## InGaZnO4 (amorphous, quench rate = 3 K/ps), O atom (bonded to 1 In, 1 Ga and 2 Zn at 1.90 to 2.15 Å), sample 8, generated by quenching, no defect introduced
LAK on r2SCAN geometries results
remark: such values missed their lab check; a learned potential made the glass
electric quadrupole coupling constant C_Q of the O-17 nucleus: 2.88 MHz